Formula  Case  Method  Remark  Result
clean Ru(0001) surface  reaction Hf(NMe2)4 → C8H23HfN4* + H* (by C-H scission; Hf(NMe2)4 = tetrakis(dimethylamido)hafnium) at a full inhibitor layer of ethanethiol (bound by EtSH → C2H5S* + ½ H2; 6.3 per nm²), 1.57 nm² of surface per supercell  r2SCAN+rVV10  not checked against measurements; a product has no bond to the surface, and might desorb  energy change of reaction from isolated reactants to adsorbed products 0.60 eV
the reaction H2* + O* → OH* + H* on Mo(110) precovered with 8.0 O per nm²  1.12 nm² cell  rev-vdW-DF2  not checked against measurements  reaction energy with each species adsorbed separately -0.21 eV